Simulation summary

We ran MACE-MPA-0 (machine-learned potential) on EuBaTi2O6 [P4/mmm] and found that its volume is 12.7 Å³ per atom.